Calculated properties

compound  space group  system  functional  CBM depth below vacuum [eV]
Al2GeSiO7  Cm  (010) surface, 7.8 Å film  PBE0@PBE  3.54
CdZnSeTe (11-20)  R3m  t$_{film}$ = 4.4 Å  PBE+D3  3.31